Crystal	Functional	Remark	Thermochemical onset at 0 K [eV]
SiHFI⁻ + I dissociation channel of electron attachment to an isolated SiHFI₂ molecule	CCSD(T)//ωB97X-D3(BJ)	not checked against measurements	0.74